DFT results

crystal, space group, system, method, remark, isotropic ²⁹Si hyperfine coupling a [MHz], axial ²⁹Si hyperfine coupling b (A∥ = a + 2b) [MHz]
Si (silicon), -, "Pt–Al defect pair (Pt(Si)–Al(Si)), charge 0, spin 1/2, about C1 symmetry, nucleus: Si with 3 Si at 2.34 to 2.36 Å and 1 Al at 2.43 Å, 6.07 Å from the atom with the most spin", r2SCAN on HSE06 geometries, the isotropic part lacks core polarization, -32.2, -6.30
quartz (silica), P3221, "Fe interstitial (Fe(i)), charge +2, spin 2, about C1 symmetry, nucleus: Si with 4 O at 1.58 to 1.67 Å, 2.85 Å from the atom with the most spin, mean of 2 alike", r2SCAN on HSE06 geometries, the isotropic part lacks core polarization, -0.45, -0.65
4H-silicon carbide, -, "Ti interstitial (Ti(i)), 4H polytype, charge +3, spin 1/2, about Cs symmetry, nucleus: Si with 4 C at 1.84 to 1.97 Å and 1 Ti at 2.54 Å, 2.54 Å from the atom with the most spin", DFT-HSE06, the isotropic part lacks core polarization, 4.97, 0.91
beta-silicon nitride, -, "H–vacancy defect pair (H(i)–V(N)), charge -3, spin 1/2, on the N site with 3 Si at a mean 1.74 Å, about Cs symmetry, nucleus: Si with 4 N at 1.71 to 1.75 Å, 5.01 Å from the atom with the most spin, mean of 2 alike", PBEsol on HSE06 geometries, the isotropic part lacks core polarization, -70.5, -2.44